Formula & Space group & Functional & Bulk elastic modulus [GPa] \\
\hline
Y3Al2B3O12 & Ia-3d & r2SCAN & 229 \\
Na2Sn(OH)6 & No. 148 & r2SCAN+rVV10 & 37 \\